## diffusion of the Ti self-interstitial along the Σ5 (310)[001] symmetric tilt grain boundary in rock-salt TiN
DFT-PBEsol results
remark: not checked against measurements
E_seg relative to the same defect in bulk TiN (negative = bound): -7.95 eV